Ba3Tc2O7 (No. 139) was studied in HSE06, where its calculated band gap equals 2.9 eV. Cs3CoI5 (No. 62) was studied in HSE06, where its calculated band gap equals 3.3 eV.